Simulation summary

Co2CaGeAs (I4mm) by r2SCAN + spin-orbit coupling -> Co orbital magnetic moment (spin quantization axis along [1 −1 0]) 0.050 μ_B, Co orbital magnetic moment (spin quantization axis along [110]) 0.035 μ_B
ordered MnAs0.5P0.5 (Pmmn) by r2SCAN + spin-orbit coupling -> magnetocrystalline anisotropy K 0.23 MJ/m³, E_MAE 0.046 meV per magnetic atom
AlRh5Sc2B2 (P4/mbm) by r2SCAN + spin-orbit coupling (remark: The undoped crystal's own electrons and holes change the coefficient by 10 μV/K or more up to 10²¹ per cm³ at 300 K, up to 10²¹ at 600 K and up to 10²¹ at 900 K, and the second set's often at heavier doping and lower temperature too. Those values hang on the overlap, and on giving electrons and holes the same relaxation time. r2SCAN can close a real gap) -> Seebeck coefficient at zero doping and T = 900 K 32 μV/K
BaAuSb (P63/mmc), electrons by r2SCAN + spin-orbit coupling (remark: The undoped crystal's own electrons and holes change the coefficient by 10 μV/K or more up to 10¹⁹ per cm³ at 300 K, up to 10²⁰ at 600 K and up to 10²⁰ at 900 K, and the second set's often at heavier doping and lower temperature too. Those values, of which some even have their sign reversed, hang on the overlap, and on giving electrons and holes the same relaxation time. r2SCAN can close a real gap) -> S (300 K, doping 1e+19 cm⁻³) 9 μV/K
anhydrite (CaSO4) (Cmcm), temp. 300 K by r2SCAN -> percentage of the inverse lifetime of heat-carrying phonons due to four-phonon collisions 15, Wigner coherence term as a percentage of total κL 4
AuNiV2 (P4/mmm) by r2SCAN -> zz component of the Au electric-field-gradient tensor in its principal axis system -11.4 ×10²¹ V/m², gold electric field gradient (EFG) asymmetry parameter 0.00, unsigned quadrupole coupling constant (QCC) of Au 151 MHz, frequency of the uppermost Au NQR line 75.4 MHz
PtMg2SrSi (I4mm) by r2SCAN -> zz component of the Pt electric-field-gradient tensor in its principal axis system -20.2 ×10²¹ V/m², platinum electric field gradient (EFG) asymmetry parameter 0.00, zz component of the Si electric-field-gradient tensor in its principal axis system 0.85 ×10²¹ V/m²
CuPt2ScLa (I-4m2) by r2SCAN -> zz component of the Pt electric-field-gradient tensor in its principal axis system 29.5 ×10²¹ V/m², platinum electric field gradient (EFG) asymmetry parameter 0.89
AlMn3Y2 (R-3m) by r2SCAN + spin-orbit coupling -> orbital magnetic moment of yttrium with spins along [0.16 0.32 1] -0.002 μ_B, orbital magnetic moment of manganese with spins along [0.16 0.32 1] 0.004 μ_B, orbital magnetic moment of yttrium with spins along [0.50 1 −0.04] -0.004 μ_B, orbital magnetic moment of manganese with spins along [0.50 1 −0.04] 0.004 μ_B
Sn3CaBa4O12 (Im-3m) by HSE06 -> theoretical bandgap 0.10 eV
WMo2Te2Se4 (P3m1), electrons by r2SCAN + spin-orbit coupling (remark: The undoped crystal's own electrons and holes change the coefficient by 10 μV/K or more up to 10¹⁸ per cm³ at 600 K and up to 10¹⁹ at 900 K, and the second set's often at heavier doping and lower temperature too. Those values hang on the gap, and on giving electrons and holes the same relaxation time. r2SCAN usually makes a gap too narrow. HSE06 gives these bands a gap of 0.69 eV) -> max. power factor/τ (T = 300 K) 8.8 ×10¹⁰ W/(m K² s), max. power factor/τ (T = 600 K) 19 ×10¹⁰ W/(m K² s), max. power factor/τ (T = 900 K) 28 ×10¹⁰ W/(m K² s)
Rh4Ag3CaO12 (Im-3) by HSE06 -> theoretical bandgap 0.27 eV
Sc2AlCrS6 (R3) by r2SCAN + spin-orbit coupling -> magnetocrystalline anisotropy K -0.0023 MJ/m³, E_MAE -0.0027 meV per magnetic atom
Al3ScC3 (P63/mmc) by r2SCAN + spin-orbit coupling (remark: The undoped crystal's own electrons and holes change the coefficient by 10 μV/K or more up to 10¹⁹ per cm³ at 600 K and up to 10²⁰ at 900 K, and the second set's often at heavier doping and lower temperature too. Those values, of which some even have their sign reversed, hang on the gap, and on giving electrons and holes the same relaxation time. r2SCAN usually makes a gap too narrow. HSE06 gives these bands a gap of 0.74 eV) -> Seebeck coefficient at zero doping and T = 300 K -15 μV/K, Seebeck coefficient at zero doping and T = 600 K -39 μV/K, Seebeck coefficient at zero doping and T = 900 K -49 μV/K
NiTeSe2 (R-3m) by r2SCAN -> Neel temperature 146 K, magnetic ordering temperature in the mean-field approximation 164 K, magnon energy bandwidth 121 meV
PdS2O7 (P21/c), temp. 300 K by r2SCAN -> frequency at which the normalised accumulated lattice thermal conductivity for 100 nm crystallites reaches 50% 49 cm^-1
Tl3HoI6 (C2) by HSE06 (remark: 4f levels left out) -> theoretical electronic band gap Eg with SOC included 2.87 eV, theoretical smallest same-k valence-to-conduction gap with SOC 3.06 eV
IrCa3SrO6 (C2) by r2SCAN -> zz component of the Ir electric-field-gradient tensor in its principal axis system -29.8 ×10²¹ V/m², iridium electric field gradient (EFG) asymmetry parameter 0.80
CoMo4Nb5 (P4/mmm) by r2SCAN + spin-orbit coupling -> magnetocrystalline anisotropy K 0.073 MJ/m³, E_MAE 0.075 meV per magnetic atom
AuCu4Sr2As3 (P-4m2) by r2SCAN -> unsigned quadrupole coupling constant (QCC) of Au 305 MHz, frequency of the uppermost Au NQR line 153 MHz
Ag2OsSc8 (C2/m), 189Os Mössbauer parameters by r2SCAN -> e²qQ for Os -13.33 mm/s, zz component of the Os electric-field-gradient tensor in its principal axis system -18.7 ×10²¹ V/m², osmium electric field gradient (EFG) asymmetry parameter 0.57
Ag3K3As2 (R-3m) by r2SCAN + spin-orbit coupling -> c-axis Seebeck coefficient αc (undoped, T = 600 K) 234 μV/K
AlAu2Hf2 (Cmmm) by r2SCAN -> zz component of the Hf electric-field-gradient tensor in its principal axis system -7.35 ×10²¹ V/m², hafnium electric field gradient (EFG) asymmetry parameter 0.39, unsigned quadrupole coupling constant (QCC) of Hf 599 MHz, frequency of the uppermost Hf NQR line 126 MHz, zz component of the Au electric-field-gradient tensor in its principal axis system 36.6 ×10²¹ V/m², gold electric field gradient (EFG) asymmetry parameter 0.27
Sc2Ru3Ir (P63/mmc), 193Ir Mössbauer spectrum by r2SCAN -> electric quadrupole splitting at the iridium nucleus -2.47 mm/s, zz component of the Ir electric-field-gradient tensor in its principal axis system -16.0 ×10²¹ V/m², iridium electric field gradient (EFG) asymmetry parameter 0.00
InCdAsS (R3m) by r2SCAN+rVV10 -> square root of the per-axis mean-square displacement (MSD) of Cd at 0 K 0.047 Å, square root of the per-axis mean-square displacement (MSD) of In at 0 K 0.043 Å, square root of the per-axis mean-square displacement (MSD) of As at 0 K 0.044 Å, square root of the per-axis mean-square displacement (MSD) of S at 0 K 0.054 Å
FeCaO2I (C2/m) by r2SCAN + spin-orbit coupling -> magnetocrystalline anisotropy K 0.13 MJ/m³, E_MAE 0.087 meV per magnetic atom
AlPd14V (P4/mmm) by r2SCAN + spin-orbit coupling -> V orbital magnetic moment (spin quantization axis along a) 0.012 μ_B
spinel Cr2FeS4 by r2SCAN -> nearest-neighbour bond length d(Fe–S) 2.31 Å, nearest-neighbour bond length d(Cr–S) 2.41 Å
a-Se0.53Te0.4Ge0.07 by r2SCAN with HSE06's shift -> theoretical Tauc gap 0.920 eV
CrCo3S4 (Cm) by r2SCAN -> volume per atom 18.2 Å^3/atom
P-4m2 AlInAs2(112) [zincblende (110)] on I-43d Bi4Si3O12(110) by r2SCAN+rVV10 with HSE06 band edges (remark: this method missed its lab check) -> barrier height for electrons going from Bi4Si3O12 to AlInAs2 -1.04 eV
ordered AlAs0.5P0.5 (P-4m2) by r2SCAN (remark: signs depend on the cell's orientation) -> optical-phonon contribution to the Pockels tensor element r13 0.51 pm/V, optical-phonon contribution to the Pockels tensor element r51 0.51 pm/V